Computed values

| crystal | system | theory | remark | thermodynamic charge-state transition energy (+1/0) measured from the valence band top of amorphous InGaZnO4 [eV] |
|---|---|---|---|---|
| near-interface N_O with added H in a-SiO2/a-InGaZnO4 (model 2) | in the amorphous InGaZnO4, 6.4 Å away from interface 1 | DFT (r2SCAN) | one site in one model; one charge is only metastable; the glass itself may hold the carrier; its depth differs with its charge; the same calculation in HSE06 missed its lab check | -0.09 |